| Crystal | Space group | Theory | Remark | Formation energy [eV per atom] |
|---|---|---|---|---|
| SrLa2HfO6 | #146 | MACE-MPA-0 (machine-learned potential) | - | -3.52 |
| Cr4IrRh3 | #139 | HSE | - | 0.48 |
| GaAuBi2 | R3m | HSE | - | 0.15 |
| HfReB2 | #38 | rSCAN | doubtful: it includes the strain energy of another functional's geometry | -0.61 |
| KNa2P | #160 | WC | doubtful: it includes the strain energy of another functional's geometry | -0.27 |
| ordered PbSe0.5S0.25Te0.25 | #8 | LDA | doubtful: it includes the strain energy of another functional's geometry | -0.47 |
| Pd2AuZn3 | #123 | HSE | - | -0.56 |
| SrTaO2 | #12 | GGA-PBEsol | - | -1.93 |
| SrMgCu2Si2 | #164 | GGA-PBEsol | - | -0.32 |
| Ti3Ru4Pt | Pmmm | vdW-DF3-opt1 | doubtful: it includes the strain energy of another functional's geometry | -0.51 |
| Pb3ZnSe2Te2 | #160 | GGA-PBEsol | - | -0.37 |
| Ca2Zr2PbGeO10 | P1 | r²SCAN+rVV10 | doubtful: it includes the strain energy of another functional's geometry | -2.83 |